Computed values

Compound, Space group, System, Method, Remark, Result
ordered Sc₀.₅Al₀.₅Hf₀.₅Zr₁.₅N, P3m1, -, DFT (PBEsol), -, E_form -1.10 eV atom⁻¹
MgBi, P6̄m2, -1% (0001) biaxial strain, DFT (r2SCAN), doubtful: it relaxed to a cell whose proportions differ from the given one's by over 8%, calculated energy gap 0.00 eV